DFT results

* orthorhombic MgSiN2 [Pna21], Se substituting for N (site 2 of 2), 12.5% Se: HSE06 (remark: doubtful: the result may have an error that comes from the set-up or the analysis) average distance from the impurity site to the 2 nearest atoms 2.372 Å
* cinnabar-type HgSe, Hf dopant on a Hg site, sublattice concentration 1/12: PBEsol average distance from the impurity site to the 2 nearest atoms 2.584 Å, volumetric strain based on volume per atom 5.580 %
* double perovskite NbAlSr$_2$O$_6$, P dopant on an O site, sublattice concentration 1/24: r2SCAN average distance from the impurity site to the 2 nearest atoms 2.257 Å, volumetric strain based on volume per atom 4.697 %
* CrTiSr$_2$O$_6$ [Fm$\bar{3}$m], Cl dopant on an O site, sublattice concentration 1/24: r2SCAN average distance from the impurity site to the 2 nearest atoms 2.269 Å, volumetric strain based on volume per atom 4.967 %
* IrBaO$_3$ [C2/c], As dopant on an O site (site 5 of 5), sublattice concentration 1/18: r2SCAN average distance from the impurity site to the 2 nearest atoms 2.353 Å, volumetric strain based on volume per atom 3.952 %
* AgRbSe$_3$ [C2/c], Cl dopant on a Se site (4-fold site), sublattice concentration 1/18: r2SCAN average distance from the impurity site to the 2 nearest atoms 2.582 Å, volumetric strain based on volume per atom 1.327 %
* montroydite (HgO) [Pnma], Bi substituting for Hg, 25% Bi: r2SCAN+D3(BJ) (remark: doubtful) average distance from the impurity site to the 2 nearest atoms 2.166 Å, volumetric strain based on volume per atom -3.076 %
* chalcopyrite MgSiP2 [I-42d], Cl substituting for P, 1 in 32: r2SCAN (remark: doubtful: a label or description may not fit the structure that was computed) average distance from the impurity site to the 2 nearest atoms 2.389 Å
* Na$_2$SiTeO$_6$ [R3], Cl dopant on an O site (4-fold site), sublattice concentration 1/24: HSE06 (remark: doubtful: the result may have an error that comes from the set-up or the analysis) average distance from the impurity site to the 2 nearest atoms 2.496 Å
* layered perovskite RuSr$_2$O$_4$, Cl dopant on an O site (next to 2 Ru), with 25% chlorine: r2SCAN (remark: doubtful) average distance from the impurity site to the 2 nearest atoms 2.703 Å
* Cs2CdS2 [Ibam], Cl substituting for S, 1 in 12: HSE06 (remark: doubtful: the result may have an error that comes from the set-up or the analysis) average distance from the impurity site to the 2 nearest atoms 3.292 Å
* SnSrO$_3$ [C222$_1$], Cl dopant on an O site (site 1 of 4), sublattice concentration 1/24: r2SCAN average distance from the impurity site to the 2 nearest atoms 2.566 Å, volumetric strain based on volume per atom 6.337 %
* AuScOSe [P2$_1$], Cd dopant on an Au site (6-fold site), sublattice concentration 1/8: PBEsol (remark: doubtful: a label or description may not fit the structure that was computed) average distance from the impurity site to the 2 nearest atoms 2.752 Å
* LiCO$_2$ [P2$_1$/c], Si dopant on a C site, with 25% silicon: PBEsol average distance from the impurity site to the 2 nearest atoms 1.587 Å
* paraelectric Al$_2$BaO$_4$, As dopant on an O site (5-fold site), with 3.12% arsenic: HSE06 average distance from the impurity site to the 2 nearest atoms 2.436 Å, volumetric strain based on volume per atom 2.123 %
* SbAsS$_3$ [Pnma], Br dopant on a S site (2-fold site), sublattice concentration 1/24: r2SCAN+D3(BJ) average distance from the impurity site to the 2 nearest atoms 2.921 Å, volumetric strain based on volume per atom 3.949 %
* CuAuK$_4$As$_2$ [C2/m], Mg dopant on an Au site, sublattice concentration 1/4: r2SCAN (remark: doubtful: the k-mesh, or the interpolation on it, may be too coarse) average distance from the impurity site to the 2 nearest atoms 2.543 Å
* HgCN$_2$ [P2$_1$/c], Cd dopant on a Hg site, sublattice concentration 1/8: r2SCAN+rVV10 (remark: doubtful) average distance from the impurity site to the 2 nearest atoms 2.224 Å
* infinite-layer SrCuO2 [P4/mmm], As substituting for O, 1 in 16: r2SCAN (remark: doubtful: the cells may differ in a second way, such as a distortion that only some of them made, so their differences needn't come from the stated change) average distance from the impurity site to the 2 nearest atoms 2.032 Å
* SrSiO3 [Pm-3m], S substituting for O, 1 in 24: r2SCAN average distance from the impurity site to the 2 nearest atoms 2.262 Å, volumetric strain based on volume per atom 8.766 %
* FrAsTeO$_6$ [P312], F dopant on an O site, sublattice concentration 1/18: HSE06 (remark: doubtful: the result may have an error that comes from the set-up or the analysis) average distance from the impurity site to the 2 nearest atoms 2.153 Å
* TeSe$_2$, Cl dopant on a Se site in a sheet, sublattice concentration 1/24: PBEsol (remark: doubtful: the result may have an error that comes from the set-up or the analysis) average distance from the impurity site to the 2 nearest atoms 2.757 Å
* MgSnGe2O7 [C2], S substituting for O (site 3 of 4), 4.76% S: HSE06 average distance from the impurity site to the 2 nearest atoms 2.149 Å, volumetric strain based on volume per atom 2.074 %
* Li$_2$B$_4$O$_7$ [I4$_1$cd], As dopant on an O site (site 3 of 4), sublattice concentration 1/28: HSE06 average distance from the impurity site to the 2 nearest atoms 2.059 Å, volumetric strain based on volume per atom 6.188 %
* Cd$_2$As$_3$I [C2/c], Se dopant on an I site, with 16.7% selenium: r2SCAN (remark: doubtful: the cells may differ in a second way, such as a distortion that only some of them made, so their differences needn't come from the stated change) average distance from the impurity site to the 2 nearest atoms 2.705 Å
* Cu$_2$BaO$_2$ [I4$_1$/amd], B dopant on a Cu site, sublattice concentration 1/12: r2SCAN average distance from the impurity site to the 2 nearest atoms 1.385 Å, volumetric strain based on volume per atom -1.234 %
* CuH$_6$N$_2$Br [C2/c], Pb dopant on a Cu site, sublattice concentration 1/4: r2SCAN+D3(BJ) average distance from the impurity site to the 2 nearest atoms 2.645 Å, volumetric strain based on volume per atom 6.583 %
* CuBSSe [I2$_1$2$_1$2$_1$], Br dopant on a S site, sublattice concentration 1/8: r2SCAN (remark: doubtful: the result may have an error that comes from the set-up or the analysis) average distance from the impurity site to the 2 nearest atoms 2.291 Å
* TaKO$_3$ [Pm$\bar{3}$m], S dopant on an O site, with 8.33% sulfur: HSE06 average distance from the impurity site to the 2 nearest atoms 2.440 Å, volumetric strain based on volume per atom 9.771 %
* Se$_2$F [P1], Cl dopant on a Se site (site 4 of 4), with 12.5% chlorine: r2SCAN+D3(BJ) average distance from the impurity site to the 2 nearest atoms 2.777 Å, volumetric strain based on volume per atom 1.532 %
* AgF$_3$ [Im$\bar{3}$], O dopant on a F site, sublattice concentration 1/24: r2SCAN average distance from the impurity site to the 2 nearest atoms 1.968 Å, volumetric strain based on volume per atom -5.091 %
* Sr2Ta2O7 [Cmcm], As substituting for O (site 4 of 5), 1 in 28: r2SCAN average distance from the impurity site to the 2 nearest atoms 2.723 Å, volumetric strain based on volume per atom 2.812 %